DFT results

rev-vdW-DF2 gives the point defect V_Hf[0] (next to 5 Ge, 5 Hf and 5 Ti) in ordered Hf2.5Ti2.5Ge3 (space group Amm2) (32 atoms per supercell, pure elements as reference) (remark: doubtful: it includes the strain energy of another functional's geometry) an energy of formation of 3.1 eV. DFT (r2SCAN) gives the point defect Fe_Si[0] in ordered Mn2FeGe0.5Si0.5 (space group P-4m2) (32 atoms per supercell, pure elements as reference) (remark: doubtful: the cell may not be fully relaxed) an energy of formation of 1.1 eV. DFT (r2SCAN) predicts that the point defect Hg_In in indium tantalate (InTaO4) (space group Pnc2) (1 of 4 replaced) has a total spin magnetic moment of the cell of 1 μ_B and a maximum local spin moment of 0.239 μ_B. DFT (PBEsol) predicts that Rb2CdF2Cl2 (space group I4/mmm) has a K_0 of 27 GPa. OFR2 gives a neutral H interstitial in Ti4TaC4 (space group I4/m) (36-atom cell, from the pure elements) (remark: doubtful: it includes the strain energy of another functional's geometry) an energy of formation of -0.6 eV. PET-OMat-S (machine-learned potential) gives Hf3Pd2NiGaAl2 (space group Amm2) a G_H of 60.44 GPa, a polycrystalline Young's modulus (Hill) of 157.8 GPa, a Poisson's ratio (Voigt–Reuss–Hill average) of 0.305, a longitudinal sound velocity v_l (polycrystalline) of 4.599 km/s, a polycrystalline transverse sound velocity of 2.435 km/s and a θ_D from the mean sound velocity of 316.1 K. PET-MAD-S 1.6 (machine-learned potential) predicts that the point defect Si_P in B8 aluminum phosphide (1 of 24 replaced) has an energy of substitution of 1.9 eV. DFT (r2SCAN) gives CaLa2ThN4 (space group I4/mmm) a hole eff. mass (directional harmonic avg.) of 0.609 mₑ. hybrid DFT (HSE06) gives the (100) face of barium thioaluminate (BaAl2S4) (space group P4/nbm) (thickness t = 3.8 Å) an E_surf of 0.2 J/m^2. DFT (r2SCAN) predicts that the (10-10) surface of Ca2Pd6Ge3 (space group P-62m) (12.6 Å film) has an E_surf of 1.0 J/m^2. DFT (PBEsol) gives F substituting for O (site 4 of 4) in monazite-type CaSeO4 (space group P21/c) (1 in 16) a total spin magnetic moment of the cell of 1 μ_B and a maximum local spin moment of 0.240 μ_B. DFT (r2SCAN) gives the point defect Zn_Ag (site 2 of 4) in silver metavanadate (AgVO3) (space group P1) (1 of 8 replaced) a length of lattice vector a of 3.537 Å, a b of 7.989 Å, a c lattice constant of 9.158 Å, an average nearest-neighbor distance at the 5-coordinate dopant site of 2.076 Å and a lattice volume change on a per-atom basis of -1.570 %.